Calculated properties

Crystal  Space group  Case  Theory  Remark  Result
clean Cu(111) surface  -  reaction Ru(dmbd)(CO)3 → Ru(dmbd)(CO)2* + CO* (Ru(dmbd)(CO)3 = tricarbonyl(2,3-dimethylbutadiene)ruthenium) at a full inhibitor layer of butylphosphonic acid (bound by BuPO3H2 → PC4H10O3* + ½ H2; 5.4 per nm²), less one molecule per cell,, 1.48 nm² cell, gas at 10 Pa  transition-state theory on rev-vdW-DF2//r²SCAN+rVV10  not checked against measurements; a higher saddle may lie on the way; from a constrained structure, not a true saddle; the inhibitors move aside, over an unknown barrier; the reference layer relaxed to a lower form; the top may be a constrained point on the way into the layer; with estimated vibrations  kB T² d ln k/dT for the reaction from the adsorbed state at 250 °C 2.70 eV; log10 of the forward rate constant from the adsorbed state (s⁻¹) at 250 °C -14.9; common logarithm of the rate coefficient for the reverse process (per second) at 250 °C 6.8; log10 of the one-way (forward) rate per site in s⁻¹ at 250 °C, with no reverse reaction -26.7
reaction 13/2 RhSi(s) + Rh(acac)(CO)2(g) → 3/2 Rh5Si3(s) + 2 SiO2(s) + 21/4 C(s) + 7/4 CH4(g)  -  acac: acetylacetonate  r²SCAN+rVV10//rev-vdW-DF2  this method missed its lab check, putting depositions too far uphill  ΔE_elec of reaction -11.58 eV; ΔG_rxn (200 °C, each gas at 1 bar) -11.40 eV; ΔG_rxn (300 °C, each gas at 1 bar) -11.36 eV; ΔG_rxn (400 °C, each gas at 1 bar) -11.30 eV
Ti adatom on free-standing monolayer black phosphorus  -  -  rev-vdW-DF2  the same atoms are lower as another defect; such values missed their lab check  (1+/0) donor level above the valence band 0.00 eV; (1+/0) donor level below the conduction band 0.78 eV; absolute (+1/0) transition level (vacuum level = 0) -5.16 eV
SiCl3CH3_ads → SiCl2CH3_ads + Cl_ads on silicon-terminated NbSi2(10-12)  -  -  RPBE//rev-vdW-DF2  not checked against measurements  reaction energy for separately adsorbed reactants and products -0.38 eV
isolated neutral H–W diatomic system  -  lowest electronic state found, relative to the separate atoms  scalar-relativistic ωB97M-V  not checked against measurements  potential energy of interaction with the atoms 0.3 Å apart 497.6 eV; potential energy of interaction with the atoms 0.35 Å apart 341.6 eV; potential energy of interaction with the atoms 0.4 Å apart 242.8 eV
indium arsenide  -  scandium on the indium site  r²SCAN+rVV10  -  scandium Bader net charge at a total defect charge of 0 1.69 e
initially bare Mo(110), after adsorbing 7.2 H per nm²  -  0.84 nm² cell  r²SCAN+rVV10  from a provisional projection  mean ICOHP in the starting surface of the molybdenum–molybdenum back bonds that remain intact, surface Mo subsequently bonded to 2 added H -2.27 eV; mean ICOHP of the intact Mo–Mo back bonds after modification, for surface Mo bonded to 2 added H -2.07 eV
gas-phase dissociation B(allyl)Cl2⁺ → BCl2⁺ + allyl  -  -  ωB97M-V//ωB97X-D3(BJ)  not checked against measurements  0 K dissociation energy 1.81 eV
aluminum nitride  P63mc  (0001) Shockley partial with b = 1/3⟨1-100⟩ and 30° character, Burgers vector 1/3⟨1-100⟩, line along ⟨11-20⟩, glide plane (0001), core structure: shuffle set, without the glide set's core column, dipole array with cores 14 Å apart  r2SCAN  the same calculation in HSE06 missed its lab check  topmost filled level over both cores, measured from the top of the bulk valence band, at a bulk gap of 4.91 eV 0.81 eV; lowest unoccupied state above the bulk valence band maximum, over both dislocation cores, for a bulk band gap of 4.91 eV 1.52 eV
amorphous SiO2 with 4.1 OH per nm²  -  reaction [C2H3O2]* + Mo(NtBu)2(NMe2)2 → NMe2* + [C2H3O2]Mo(NtBu)2(NMe2) (Mo(NtBu)2(NMe2)2 = bis(tert-butylimido)bis(dimethylamido)molybdenum) at a full inhibitor layer of acetic acid (bound by AcOH + OH* → C2H3O2* + H2O; 3.4 per nm²), 1.45 nm² cell  rev-vdW-DF2//r²SCAN+rVV10  not checked against measurements; one patch of a glass that a learned potential made; the slab has a lower form  reaction energy before product desorption, relative to the separated reactants -0.71 eV; E(separated products) − E(separated reactants) 0.15 eV
InGaZnO4 (amorphous, quench rate = 3 K/ps)  -  O atom (bonded to 2 In and 3 Zn; to 2 In and 2 Zn without the defect; 2.77 Å from the defect) at an O vacancy (charge 0; the missing O was bonded to 1 In, 1 Ga and 2 Zn; nearest metals Zn at 1.4 Å, Zn at 1.7 Å, In at 2.3 Å, Ga at 2.7 Å and Ga at 3.1 Å)  LAK on r²SCAN geometries  such values missed their lab check; a learned potential made the glass; includes a lasting rearrangement of the glass  ¹⁷O quadrupolar coupling constant C_Q -1.45 MHz
amorphous oxide with a metal composition of In:Ga:Zn = 1:1:4  -  Zn atom (neighbours O at 1.91, 1.98, 2.29 and 2.30 Å; H at 1.78 Å; nearest metal Ga at 2.87 Å; 1.78 Å from the defect) at an O vacancy holding one H (charge 0; as H on metal; the missing O was bonded to 1 Ga and 2 Zn; nearest metals Ga at 1.8 Å, Zn at 1.9 Å, Zn at 2.1 Å, Zn at 3.2 Å and Zn at 3.2 Å)  LAK on r²SCAN geometries  not checked against measurements; a learned potential made the glass; the isotropic part lacks core polarization; this form is never the stable one in HSE06  ⁶⁷Zn isotropic hyperfine parameter A_iso 13.7 MHz; ⁶⁷Zn hyperfine principal value (smallest in magnitude) 11.2 MHz; principal ⁶⁷Zn HFCC (middle in magnitude) 12.6 MHz; largest-magnitude principal value of the ⁶⁷Zn hyperfine tensor 17.3 MHz